DFT results

Calculations on ZrMoTi2Si4 [Pm] with optPBE-vdW yield a volume per atom of 15.6 Å³ per atom.